compound; space group; case; theory; remark; ²⁹Si isotropic hf coupling (Axx + Ayy + Azz)/3 [MHz]; anisotropic part b of the silicon-29 hyperfine interaction (where A∥ = a + 2b) [MHz]
3C-silicon carbide; F-43m; substitutional Cu impurity at the Si site, 3C polytype, charge 0, spin 3/2, about Td symmetry, nucleus: Si with 4 C at 1.89 Å, 5.34 Å from the atom with the most spin, mean of 12 alike; DD-PBE0 on HSE06 geometries; the isotropic part lacks core polarization; 0.84; -0.11